Computed values

[r2SCAN+rVV10] KI2O5F [Pc]: max. k_t² = 30.2 %, maximum longitudinal piezoelectric coefficient d33 = 56.1 pC/N, maximum longitudinal piezoelectric stress coefficient = 1.92 C/m², maximum e31,f = 0.76 C/m², highest longitudinal piezoelectric g constant = 394.7 mV m/N, (e31,f²/ε)_max = 2.4 GPa
[r2SCAN meta-GGA] BaBeSiO4 [Cm]: max. k_t² = 3.5 %, maximum longitudinal piezoelectric stress coefficient = 0.76 C/m², hydrostatic piezoelectric coefficient dh = 3.3 pC/N
[r2SCAN meta-GGA] Na2HgSnS4 [I-42m]: max. k_t² = 1.4 %, maximum longitudinal piezoelectric coefficient d33 = 18.3 pC/N, maximum longitudinal piezoelectric stress coefficient = 0.25 C/m², highest longitudinal piezoelectric g constant = 204.0 mV m/N, hydrostatic piezoelectric coefficient dh = 0.0 pC/N, maximum shear-mode piezoelectric charge coefficient = 44.0 pC/N
[r2SCAN meta-GGA] RbNaSiO3 [Pc]: max. k_t² = 2.9 %, maximum longitudinal piezoelectric coefficient d33 = 16.0 pC/N, maximum longitudinal piezoelectric stress coefficient = 0.45 C/m², maximum e31,f = 0.72 C/m², highest longitudinal piezoelectric g constant = 224.2 mV m/N, (e31,f²/ε)_max = 7.5 GPa